Simulation summary

Ag2 K1 P1 S4 (I-42m) / r2SCAN+D4 / formation energy: -0.65 eV atom⁻¹
Mo1 Si2 Ti3 (P-3m1) / HSE (remark: doubtful: it includes the strain energy of another functional's geometry) / formation energy: -0.62 eV atom⁻¹
ordered TiTa0.5Nb1.5 (Cmmm) / GGA-PBEsol / formation energy: 0.05 eV atom⁻¹
Ba2SrCaO8 (Immm) / SevenNet-0 (machine-learned potential) / formation energy: -1.85 eV atom⁻¹
ZnInAlTe4 (I-4) / optB88-vdW / formation energy: -0.44 eV atom⁻¹
S1 Se3 Te2 Ti3 (P3m1) / HSE06+D3(BJ) / formation energy: -1.18 eV atom⁻¹
ordered PbSe0.5Te0.5 (Pmm2) / r²SCAN / formation energy: -0.57 eV atom⁻¹
BaNi (P63/mmc) / r²SCAN / formation energy: 0.07 eV atom⁻¹
ordered Hg0.75Cd0.25S0.5Se0.5 (Cmm2) / rSCAN (remark: doubtful: it includes the strain energy of another functional's geometry) / formation energy: -0.36 eV atom⁻¹
L21 TiFe2Sn / SevenNet-l3i5 (machine-learned potential) / formation energy: -0.33 eV atom⁻¹
Ir1 Pd1 Si2 (Pmn2_1) / optB88-vdW / formation energy: -0.56 eV atom⁻¹
Cu1 Ga1 Hg2 S4 (I-4) / HSE (remark: doubtful: it includes the strain energy of another functional's geometry) / formation energy: -0.46 eV atom⁻¹
Ca2AgInSe4 (I-42m) / PET-OMAD-S (machine-learned potential) / formation energy: -1.02 eV atom⁻¹
Au1 F4 Li1 (I4/mcm) / HSE / formation energy: -1.74 eV atom⁻¹
Ru1 Ta2 (I4/mmm) / r²SCAN / formation energy: -0.33 eV atom⁻¹
Ag1 Be1 Cu1 Ge1 Te4 (I-4) / r2SCAN+SOC / formation energy: -0.15 eV atom⁻¹
Ta2NbMoS8 (Pmm2) / r2SCAN+rVV10 / formation energy: -1.22 eV atom⁻¹
Ga1 Mn1 V1 (I4mm) / r²SCAN / formation energy: -0.12 eV atom⁻¹
CaAu2GaGe (I4mm) / SG4 / formation energy: -0.51 eV atom⁻¹
Ir6Cd3Al2Ga (Cmmm) / GGA-PBEsol / formation energy: -0.28 eV atom⁻¹
Bi1 Cd1 Cl6 K1 (P312) / r²SCAN / formation energy: -1.50 eV atom⁻¹
Ba1 Ca1 F1 P1 (P4/nmm) / BEEF-vdW / formation energy: -2.20 eV atom⁻¹
Au3 Ba1 Pt2 (Cmmm) / PET-OMat-S (machine-learned potential) / formation energy: -0.51 eV atom⁻¹
SiC (P-4m2) / PET-OMAD-S (machine-learned potential) / formation energy: 0.53 eV atom⁻¹ [expt.: SiC (β, cubic, F-43m): formation enthalpy -65.3 kJ/mol, or -0.338 eV/atom (298 K)]
Al1 Au3 Zn2 (Cmmm) / GGA-PBEsol / formation energy: -0.27 eV atom⁻¹
Ni7 Zn1 (Fm-3m) / GGA-PBEsol / formation energy: -0.07 eV atom⁻¹
C1 Sb1 Ti2 (P6_3/mmc) / GGA-PBEsol / formation energy: -0.79 eV atom⁻¹
ordered Mg0.2Zn0.8S0.4Se0.6 (R3m) / HSE / formation energy: -1.02 eV atom⁻¹
Ga1 Nb1 O6 Pb2 (P4/mmm) / r²SCAN / formation energy: -2.05 eV atom⁻¹
CdMgS2 (P4/mmm) / PET-OMAD-S (machine-learned potential) / formation energy: -1.00 eV atom⁻¹
Cd1 O6 V2 (C2/m) / HSE (remark: doubtful: it includes the strain energy of another functional's geometry) / formation energy: -2.18 eV atom⁻¹
Hf1 Pt1 S6 Zr1 (P3m1) / HSE06+D3(BJ) / formation energy: -1.42 eV atom⁻¹